DFT results

crystal	space group	theory	net magnetization [μB/atom]
trigonal HfSn₂O₆	P3̄1m, No. 162	r2SCANh	0.00
trigonal Ca₂SnI₆	P3̄m1, No. 164	r2SCAN+rVV10	0.00
trigonal OsBr₂Cl₂	P3̄1m, No. 162	r2SCAN meta-GGA	0.00
orthorhombic tungsten dichloride dioxide (WO₂Cl₂)	Fmm2, No. 42	DFT (PBE)	0.00
monoclinic BaPS₃	P2₁/c, No. 14	r2SCAN meta-GGA	0.00
monoclinic CuICl	Cm, No. 8	r2SCAN+rVV10	0.00
orthorhombic MnBeB	Pnma, No. 62	r2SCAN meta-GGA	0.00
orthorhombic RbBeAuS₂	Cccm, No. 66	r2SCAN meta-GGA	0.00